Ga4SbAs3 (space group P-43m)
functional: GFN1-xTB (tight binding)
average volume per atom: 25.3 Å3/atom

Hf4CN3 (space group C2/m), (001) biaxial strain, ε = +3%
functional: CHGNet 0.3.0 (machine-learned potential)
average volume per atom: 12.2 Å3/atom